compound & symmetry & case & method & remark & result \\
\hline
YAG (Y3Al5O12) & Ia-3d & B on Al's site, on the 24d site with 4 O neighbours at a mean 1.77 Å & DFT-r2SCAN & this charge state isn't settled & r$_{min}$(B–O), charge state q = +2 1.41 Å; displacement of B from the lattice site in charge state +2 0.42 Å \\
rhombohedral lithium metaniobate & R3c & O-site B & DD-RSH-CAM & - & r$_{min}$(B–O), charge state q = +5 1.46 Å; displacement of B from the lattice site in charge state +5 2.25 Å; r$_{min}$(B–O), charge state q = +3 1.35 Å; displacement of B from the lattice site in charge state +3 1.72 Å; r$_{min}$(B–O), charge state q = +2 1.34 Å; displacement of B from the lattice site in charge state +2 1.70 Å \\
rhombohedral yttrium oxide fluoride & - & F-site B & DD-RSH-CAM & - & r$_{min}$(B–O), charge state q = 0 1.47 Å; displacement of B from the lattice site in charge state 0 1.02 Å; r$_{min}$(B–Y), charge state q = -2 2.35 Å; displacement of B from the lattice site in charge state -2 0.01 Å; r$_{min}$(B–Y), charge state q = -3 2.25 Å; displacement of B from the lattice site in charge state -3 0.03 Å \\
B-ditantalum pentoxide & - & Ta-site B & DFT-HSE06 & this charge state isn't settled & r$_{min}$(B–O), charge state q = -2 1.35 Å; displacement of B from the lattice site in charge state -2 1.12 Å \\
ordered Hf$_{0.5}$Zr$_{0.5}$O$_{2}$ & P$\bar{1}$ & Hf-site B, an ordered alloy & DD-RSH-CAM & - & r$_{min}$(B–O), charge state q = +3 1.38 Å; displacement of B from the lattice site in charge state +3 1.29 Å; r$_{min}$(B–O), charge state q = 0 1.35 Å; displacement of B from the lattice site in charge state 0 1.32 Å; r$_{min}$(B–O), charge state q = -1 1.35 Å; displacement of B from the lattice site in charge state -1 1.30 Å \\
alpha-gallium sesquioxide & R$\bar{3}$c & B interstitial defect & DFT-r2SCAN & - & r$_{min}$(B–O), charge state q = +3 1.39 Å; r$_{min}$(B–O), charge state q = +1 1.51 Å \\
baddeleyite-type hafnium(IV) oxide & - & Hf-site B & DFT-HSE06 & - & r$_{min}$(B–O), charge state q = +3 1.39 Å; displacement of B from the lattice site in charge state +3 1.26 Å; r$_{min}$(B–O), charge state q = -1 1.37 Å; displacement of B from the lattice site in charge state -1 1.27 Å \\
t-zirconium(IV) oxide & - & O-site B & DD-RSH-CAM & - & r$_{min}$(B–O), charge state q = +5 1.44 Å; displacement of B from the lattice site in charge state +5 2.22 Å; r$_{min}$(B–Zr), charge state q = -3 2.12 Å; displacement of B from the lattice site in charge state -3 0.20 Å \\
red copper oxide & Pn$\bar{3}$m & Cu-site B & DFT-HSE06 & - & r$_{min}$(B–O), charge state q = +2 1.35 Å; displacement of B from the lattice site in charge state +2 0.69 Å; r$_{min}$(B–O), charge state q = +1 1.39 Å; displacement of B from the lattice site in charge state +1 0.65 Å; r$_{min}$(B–O), charge state q = 0 1.36 Å; displacement of B from the lattice site in charge state 0 0.60 Å \\
cubic scandium sesquioxide & Ia$\bar{3}$ & O-site B & DD-RSH-CAM & this charge state isn't settled & r$_{min}$(B–O), charge state q = +2 1.38 Å; displacement of B from the lattice site in charge state +2 2.14 Å; r$_{min}$(B–O), charge state q = 0 1.47 Å; displacement of B from the lattice site in charge state 0 1.39 Å; r$_{min}$(B–O), charge state q = -1 1.56 Å; displacement of B from the lattice site in charge state -1 1.43 Å \\
zincite (zinc monoxide) & - & B interstitial defect & DFT-HSE06 & this charge state isn't settled & r$_{min}$(B–O), charge state q = +3 1.39 Å \\
cubic dysprosium sesquioxide & - & Dy-site B, on the 8a site with 6 O neighbours at a mean 2.28 Å & DFT-r2SCAN & this charge state isn't settled & r$_{min}$(B–O), charge state q = +4 1.41 Å; displacement of B from the lattice site in charge state +4 1.15 Å; r$_{min}$(B–O), charge state q = +3 1.40 Å; displacement of B from the lattice site in charge state +3 1.19 Å; r$_{min}$(B–O), charge state q = +1 1.39 Å; displacement of B from the lattice site in charge state +1 1.22 Å \\
c-diindium trioxide & - & In-site B, on the 24d site with 6 O neighbours at a mean 2.19 Å & DFT-r2SCAN & - & r$_{min}$(B–O), charge state q = +4 1.39 Å; displacement of B from the lattice site in charge state +4 1.02 Å; r$_{min}$(B–O), charge state q = +3 1.43 Å; displacement of B from the lattice site in charge state +3 0.86 Å; r$_{min}$(B–O), charge state q = +2 1.45 Å; displacement of B from the lattice site in charge state +2 0.81 Å \\
α-quartz silicon(IV) oxide & P3$_{2}$21 & B interstitial defect & DFT-r2SCAN & - & r$_{min}$(B–O), charge state q = +3 1.51 Å; r$_{min}$(B–O), charge state q = +1 1.31 Å; r$_{min}$(B–O), charge state q = -1 1.30 Å; r$_{min}$(B–O), charge state q = -2 1.43 Å \\
cubic Y2O3 & Ia-3 & B on O's site & DFT-r2SCAN & - & r$_{min}$(B–O), charge state q = +5 1.48 Å; displacement of B from the lattice site in charge state +5 2.36 Å; r$_{min}$(B–O), charge state q = +4 1.50 Å; displacement of B from the lattice site in charge state +4 2.78 Å; r$_{min}$(B–O), charge state q = +3 1.40 Å; displacement of B from the lattice site in charge state +3 2.25 Å \\
zeta-diniobium pentoxide & - & B interstitial defect & DD-RSH-CAM & - & r$_{min}$(B–O), charge state q = +3 1.38 Å; r$_{min}$(B–O), charge state q = +2 1.37 Å; r$_{min}$(B–O), charge state q = +1 1.36 Å \\